Sr3LaC2N4F5 (Cm, No. 8), (1 1 -2) slab; r2SCAN+rVV10; surface energy per unit area: 0.83 J/m²
Sr5Ga2As6 (strontium gallium arsenide) (Pbam, No. 55), (0 1 0) slab; r2SCAN; surface energy per unit area: 0.72 J/m²
TiSn4O10 (P-421m), (210) surface; r2SCAN; surface energy per unit area: 1.50 J/m²
HfAl (Pnma), (110) surface; r2SCAN (remark: perhaps lowered by a distortion); surface energy per unit area: 1.95 J/m²
Mg3ZnS4 (magnesium zinc sulfide) (P-43m, No. 215), (2 1 1) slab; r2SCAN; surface energy per unit area: 0.89 J/m²
Ta3Sn (Pm-3n), (321) surface; r2SCAN; surface energy per unit area: 2.20 J/m²
spinel Cu2GeO4 (I41/amd, No. 141), (0 0 1) slab; r2SCAN; surface energy per unit area: 1.23 J/m²
Pt3B (P6322), (11-20) surface; r2SCAN; surface energy per unit area: 1.44 J/m²
PdPt31S32 (palladium platinum sulfide) (Immm, No. 71), (0 1 0) slab; r2SCAN; surface energy per unit area: 1.10 J/m²
ThCu4Al8 (I4/mmm), (100) surface; r2SCAN; surface energy per unit area: 1.09 J/m²
Ni8Si2P (C2/m), (11-2) surface, no spin; r2SCAN; surface energy per unit area: 2.06 J/m²
Ta4Ni9Cu3 (Pmm2), (100) surface, no spin; r2SCAN; surface energy per unit area: 2.39 J/m²